formula; space group; system; theory; remark; result
gas-phase dissociative ionization e⁻ + ZnMe(OMe) → Zn(OMe)⁺ + CH3 + 2 e⁻; -; -; ωB97M-V//ωB97X-D3(BJ); not checked against measurements; E_th (thermochemical, 0 K) 11.66 eV
reaction Ti(N(CH3)2)2Cl2* → Ti(CH3NCH2)(N(CH3)2)Cl2* + H* on N/Ti-terminated TiN(100); -; -; RPBE//rev-vdW-DF2; the barrier may be too low, as DFT didn't follow the whole path; "activation barrier relative to the adsorbed reactant 1.34 eV; TS energy vs. gas-phase reactant 0.70 eV"
La2Ir3Ge5; Ibam; crystal structure from r2SCAN, cell edges c, a, b in order of increasing length; r2SCAN; -; Sharvin conductance per unit area through the (111) plane 0.234 ×10¹⁵ S/m²
the aqueous cleavage of the Si-Si bond of SiH2(OH)-SiH2OH (a cluster model of silicon) by HF2⁻; -; 3 further explicit waters, etchant at 1 mol/L, associative path; DLPNO-CCSD(T)/CBS//B3LYP-D4 plus ωB97M-V/SMD solvation; this method missed its lab check; "Gibbs free energy barrier at 25 °C (largest rise from the reactants or any preceding minimum) 79.9 kJ/mol; decadic logarithm of the Eyring–Polanyi rate per bond in s⁻¹ at 25 °C with etchant at 1 mol dm⁻³ -1.2"
I-terminated Si(100)-(2×1) (one I per dimer atom); -; etch step (*Si)2(*SiI)SiI + I2(g) → (*Si)(*SiI)SiI2 + *SiI (I2 breaking the Si-Si back bond), lateral cell size: 1.18 nm²; transition-state theory on r2SCAN+rVV10; "this method missed its lab check on barriers; a higher saddle may lie on the way; a lower path may exist; includes the strain of a crowded layer"; "log₁₀ of the barrier-crossing rate (s⁻¹ per free site) from the gas phase at 25 °C and 1 Torr -44.6; log₁₀ of the barrier-crossing rate (s⁻¹ per free site) from the gas phase at 250 °C and 1 Torr -24.9; log₁₀ of the barrier-crossing rate (s⁻¹ per free site) from the gas phase at 600 °C and 1 Torr -14.4; log₁₀[k(25 °C)/s⁻¹] for reaction from the adsorbed complex -38.6; log₁₀[k(250 °C)/s⁻¹] for reaction from the adsorbed complex -17.0; log₁₀[k(600 °C)/s⁻¹] for reaction from the adsorbed complex -5.6"
aqueous Ge–Ge hydrolysis of the germanium model cluster GeH2(GeH3)–GeH3; -; 3 additional explicit water molecules, pure water, direct pathway without an adduct; ωB97M-V/SMD//B3LYP-D4; "this method missed its lab check; rough, as its top isn't a saddle; ωB97M-V's barriers for Ge and SiGe are far above those from measured etch rates"; "in vacuo electronic energy contribution to the free energy of activation at 25 °C 246.3 kJ/mol; continuum solvation component of the Gibbs free energy barrier at 25 °C -114.3 kJ/mol; zero-point component ΔE_ZPE of the Gibbs activation energy at 25 °C -3.0 kJ/mol; thermal enthalpy component of the free energy barrier at 25 °C 2.4 kJ/mol; entropic contribution (−TΔS‡) to the Gibbs free energy of activation at 25 °C 37.4 kJ/mol"
low-density a-InGaZnO4 model with ρ = 5.53 g·cm⁻³; -; "O atom (bonded to 1 In and 3 Zn; 3.81 Å from the defect) at an O vacancy (charge 0; the missing O was bonded to 1 In, 1 Ga and 1 Zn; nearest metals Ga at 1.6 Å, In at 1.8 Å, Zn at 1.9 Å, Zn at 3.1 Å and Zn at 3.1 Å)"; r2SCAN; "not checked against measurements; a learned potential made the glass; includes a lasting rearrangement of the glass; with the core hole its sign may differ"; "initial-state ΔBE(O 1s) vs. the O mean in the defect-free film -0.47 eV; initial-state contribution to the O 1s binding energy shift, referenced to the same atom with no defect present -0.07 eV"
H_i in a-In-Ga-O (In:Ga = 3:1); -; charge -1, hydroxyl O bonded to In at 2.14, 2.21 and 2.54 Å, next O at 1.62 Å from H; r2SCAN; "a learned potential made the glass; this method's wavenumbers just missed their lab check"; "harmonic vibrational frequency of the O-H stretch 2954 cm⁻¹; R_O-H 1.002 Å; net charge on H by Bader partitioning 0.60 e"
gaseous WO2S⁻; -; doublet, anion of: dioxosulfidotungsten; ωB97X-D3(BJ); -; "center–ligand internuclear distance R(W–O) 1.737 Å; W–S interatomic distance 2.201 Å; O–W–O angle 116 degrees; ∠O–W–S 120 degrees"
subsurface interstitial N under the Ir(111) surface; -; 1.7 N atoms/nm², most stable site 2.15 to 4.3 Å deep; rev-vdW-DF2; this method missed its lab check on pure metals; "solution energy of nitrogen with respect to gaseous NH3 less 3/2 H2 (exothermic negative) 3.60 eV; E_rel with respect to N_ads 3.04 eV"
MgO; -; vacancy-boron pair (V_Mg–B_Mg), lowest-energy configuration for each charge state; HSE06; not checked against measurements; "relaxation volume ΔV_rel of the -1 charge state, Fermi energy at the valence band edge 2.0 Å^3; relaxation volume ΔV_rel of the -1 charge state, Fermi energy at the conduction band edge -8.3 Å^3; lower bound over defect orientations of the formation energy change per unit tensile biaxial strain in the (001) plane, charge -1, Fermi level at VBM -51 meV/%; maximum dE_f/dε over defect orientations for biaxial tensile strain in the (001) plane, q = -1, E_F at the VBM 17 meV/%; strain derivative of the defect formation energy for uniaxial stress along [110] (tensile strain positive), charge state -1, E_F at the VBM, minimum over defect orientations -51 meV/%; strain coefficient of the formation energy (tension positive) for uniaxial loading along [110] with free lateral relaxation, most positive over orientations, charge -1, Fermi level at E_V 43 meV/%"
K; Cmcm; r2SCAN-optimized geometry with lattice parameters a < b < c; PBEsol; in the main functional it relaxed into a higher symmetry; "(ρ₀λ)_a, constant mean free path 22.9 ×10⁻¹⁶ Ω m²; resistivity–mean free path product for transport along b, constant-λ approximation 23.0 ×10⁻¹⁶ Ω m²; product of bulk resistivity and electron mean free path for current along c, with constant mean free path 23.1 ×10⁻¹⁶ Ω m²; ρλ product (constant mean free path, from the direction-averaged conductivity) 23.0 ×10⁻¹⁶ Ω m²"
rocksalt-structured Al0.75Sc0.25N with substitutional Zr (6.25% of cation sites) and charge-compensating cation vacancies (2.08% of cation sites); -; zero stress, one Al32Sc12Zr3N48 special quasirandom structure (SQS); r2SCAN+rVV10; -; "effective number of nearest neighbors of Al 5.8; mean bond length at Al sites 2.063 Å; effective number of nearest neighbors of Sc 5.9; mean bond length at Sc sites 2.165 Å; effective number of nearest neighbors of Zr 5.9; mean bond length at Zr sites 2.159 Å"
gaseous ZrH; -; name: zirconium monohydride; ωB97X-D3(BJ); a ground state's spin is unsure; Zr–H interatomic distance 1.877 Å
TiSi; Pnma; vacancy on the titanium sublattice; r2SCAN; -; relaxation volume in a 96-site supercell -2.0 Å^3
CuAl2; I4/mcm; (211) surface, outer planes as cut: Al/Al/Al/Cu at depths of 0.0/0.1/0.4/0.7 Å, axes: 6.0 × 6.0 × 4.9 Å; r2SCAN+rVV10//rev-vdW-DF2; "not checked against measurements; in this method the crystal is unstable against its neighbouring phases"; surface energy (at mid-range chemical potentials) 1.52 J/m^2
C49 ZrSi2; -; crystal structure from r2SCAN, cell edges c, a, b in order of increasing length; LAK; -; Fermi velocity averaged over the Fermi surface 7.03 ×10⁵ m/s
the aqueous cleavage of the Si-O bond of Si(OH)3-OSiH3 (a cluster model of SiO2) by OH⁻; -; 1 further explicit water, etchant at 1 mol/L, associative path; LC-ωPBE-D3(BJ)/SMD//B3LYP-D4; "this method missed its lab check; the change with temperature is unreliable; with so few waters the separated reactants lie too high, so the etchant seems too reactive"; decadic logarithm of the Eyring–Polanyi rate per bond in s⁻¹ at 80 °C with etchant at 1 mol dm⁻³ 5.0
Ti-doped antipolar orthorhombic Pbca HfO2 with 6.25% of the cation sites occupied by Ti; -; epitaxially strained to the (111) plane of the polar phase at +2% biaxial strain, in its own lowest-energy orientation, single Hf30Ti2O64 SQS; r2SCAN+rVV10; -; "cell volume per cation 33.44 Å^3; half the trace of the in-plane stress tensor (tensile positive) 8.8 GPa"
amorphous InGaZnO_x (In/Ga/Zn molar ratio 1/1/4); -; "O atom (bonded to 1 In and 3 Zn; 2.92 Å from the defect) at an O vacancy (charge 0; the missing O was bonded to 4 Zn; nearest metals Zn at 1.5 Å, Zn at 1.8 Å, Zn at 1.9 Å, Zn at 3.2 Å and Zn at 3.3 Å)"; r2SCAN; "such values missed their lab check; a learned potential made the glass"; "¹⁷O quadrupolar coupling constant C_Q 4.22 MHz; EFG asymmetry parameter η 0.15"
Rh; Fm-3m; Mn on Rh's site next to a vacancy of Rh, in the lowest form on its migration path; RPBE; "a rival form or path lies close; the same calculation in PBEsol missed its lab check"; relaxation volume ΔV_rel -5.3 Å^3
bare wurtzite ZnO(10-10); -; ligand transfer O* + NbCl5 → O-NbCl4* + Cl*, which hands Cl to a top Zn atom (originally bonded to 3 O), 1.34 nm² cell; r2SCAN+rVV10; not checked against measurements; "adsorption energy before reaction (negative if bound) -3.91 eV; ΔE_rxn (separated reactants → product) -4.06 eV; reaction energy ΔE = E(product) − E(separated reactants), most favorable site found -4.13 eV"
gaseous BaI; -; name: barium monoiodide; CCSD(T)//ωB97X-D3(BJ); "not checked against measurements; the neutral has a lower form"; "vertical ionization energy 4.97 eV; adiabatic electron affinity (AEA) 1.20 eV"
the gas-phase reaction Al(N(CH3)2)2(acac) → Al(N(CH3)2)2 + acac; -; acac: acetylacetonate; a collision-limit estimate on PBE0-D3(BJ) with Lindemann falloff; not checked against measurements; log10 of the upper-bound rate coefficient in s⁻¹ (300 °C, 100 Pa N2 buffer gas) -28.4
gaseous Ir(O)H2; -; name: dihydridooxoiridium; ωB97M-V//ωB97X-D3(BJ); -; "Ir(5d) character of the attached electron's orbital at the anion's equilibrium geometry 44 %; O(2p) character of the attached electron's orbital at the anion's equilibrium geometry 29 %; Ir(6s) character of the attached electron's orbital at the anion's equilibrium geometry 21 %; contribution from outside the free atoms' occupied shells to the extra electron's orbital in the optimised anion 4 %; r_rms of the extra electron's orbital in the relaxed anion 1.5 Å"
NH3 adsorbed on hydroxylated monoclinic ZrO2(-111), with 4.5 bridging OH per nm²; -; coverage 0.75 per nm², intact; r2SCAN+rVV10; a bond of the surface opens; "surface distortion energy 0.29 eV; adsorbate deformation energy 0.01 eV; interaction energy of the strained adsorbate and surface in the distortion/interaction analysis -1.56 eV; non-local van der Waals contribution to the adsorption energy -0.14 eV; ZPE change on adsorption 0.12 eV; harmonic wavenumber of the highest-frequency adsorbate mode 3573 cm⁻¹"
Li interstitial in a-Ru50Ta50; -; optimized from starting points in the largest free-volume pockets, avg. over sites; RPBE on r2SCAN geometries; "not checked against measurements; a learned potential made the glass; some hops end in hardly any well"; solution energy at the easiest hop's saddle against bulk Li 1.67 eV
one Nb atom on suspended single-layer 1H-WS2 containing one W vacancy; -; -; rev-vdW-DF2 on r2SCAN+rVV10 geometries; the same calculation in r2SCAN+rVV10 missed its lab check; "maximum binding energy over all sites, relative to the free atom (positive = bound) 14.37 eV; lowest-energy-site energy with respect to an adatom on the pristine monolayer -11.95 eV"
Mo substitutional at the Se site of freestanding single-layer 2H-MoSe2; -; -; rev-vdW-DF2; not checked against measurements; "formation energy when neutral (from bcc Mo and solid Se) 5.10 eV; ΔE_f, neutral charge state, Mo-rich conditions 4.18 eV; ΔE_f, neutral charge state, Se-rich conditions 6.95 eV"
the gas-phase reaction B(NHMe)3 → B(NHMe)2 + NHMe; -; -; PBE0-D3(BJ); not checked against measurements; "bond dissociation enthalpy (BDE) at 298 K 474.1 kJ/mol; ΔS(298 K, 1 bar) for the reaction 193 J/(mol K)"
yttrium replacing hafnium paired with a vacancy of oxygen at the 180-degree domain wall on (100) in polar orthorhombic (Pca21) Hf0.5Zr0.5O2; -; unchanged tetragonal pattern, no offset of the polar layers, alternating (001) cation layers, defect complex of charge +1 at (0, 0, 0) and (0.25, -0.25, -0.25) in the nonpolar parent's unit cell, 3-coordinated O site, one complex per 51 Å² of domain wall, wall propagating by O shifts within the same cation tetrahedron; r2SCAN on r2SCAN+rVV10 geometries; "not checked against measurements; the wall slides freely from some places; the fixed cell favours places midway through a step; depends on the cell's width; uncorrected for its images' field, which can attract the wall"; "ΔE_barrier for the DW to pass the defect, overall, easier direction 0.856 eV; overall barrier to wall passage through the defect, higher-barrier direction 1.081 eV"
corundum (Al2O3); -; vacancy-magnesium pair (V_O–Mg_Al), lowest-energy configuration for each charge state; HSE06; "the supercell may bias an open shell's anisotropy; not checked against measurements"; "CTL (+1/0) referenced to the valence band edge, cell volume changed hydrostatically by -1.5% 3.851 eV; CTL (+1/0) referenced to the valence band edge, cell volume changed hydrostatically by +1.5% 3.954 eV; ε(+1/0) − E_VBM at -2% biaxial (001) strain 3.737 eV; ε(+1/0) − E_VBM at +2% biaxial (001) strain 3.869 eV; (+1/0) charge transition level above the VBM at -1% strain under uniaxial stress along [100], most favorable defect orientation 3.888 eV; (+1/0) charge transition level above the VBM at +1% strain under uniaxial stress along [100], most favorable defect orientation 3.902 eV"